Task: estimate the HSE06 result for Li on Mg's site next to Li on Mg's site in MgO (Fm-3m) (charge -1, spin 1/2, about C2v symmetry, nucleus: Mg with 6 O at 2.04 to 2.13 Å, 2.1 Å from the atom with the most spin, mean of 2 alike) (remark: HSE06, which gave the structure, may spread the hole too far; the isotropic part lacks core polarization).
Answer: ²⁵Mg Fermi contact term a_iso 3.96 MHz and anisotropic ²⁵Mg hyperfine coupling constant b (A∥ = a + 2b) -0.59 MHz